Simulation summary

Crystal, Symmetry, Case, Theory, Remark, log₁₀ cv for 50% Br trapping at 100 °C (cv in vacancies per host atom), log₁₀ cv for 50% Br trapping at 400 °C (cv in vacancies per host atom), log₁₀ cv for 50% Br trapping at 800 °C (cv in vacancies per host atom)
tungsten mononitride, "Pm-3m, cubic", V_W–Br complex, r²SCAN, "not checked against measurements; the lowest interstitial has a host atom off its site, which may take a high barrier to reach; in the undisturbed crystal it would dissolve less, bind to vacancies much more strongly and perhaps move faster; the small cell strains the interstitial, raising its energy", -62.9, -34.9, -21.9